Computed values

| formula | case | functional | average bond length for the stretching mode [angstrom] |
|---|---|---|---|
| α-cristobalite SiO2(101) with 4.9 single silanols per nm² | band of the O-H stretch of OH bonded to Hf and Si (one mode per cell) at the reacting site before the step Hf-O-H* + ZnEt2 → Hf-O-ZnEt* + C2H6 (earlier: HfCl4 binds at O-H and loses Cl as HCl, then H2O replaces the grafted group's Cl with OH, releasing HCl (three times)), 1.6 nm² cell | rev-vdW-DF2 | 0.979 |
| clean (110) surface of molybdenum | band of the C-H stretch of CH3 bonded to Mo and Si (the higher in wavenumber of 2 such; 2 modes per cell) at the reacting site before the step Cl* + SiMe3* → SiMe3Cl (earlier: SiMe3Cl dissociates at its bond to Cl), 1.1 nm² cell | rev-vdW-DF2 | 1.103 |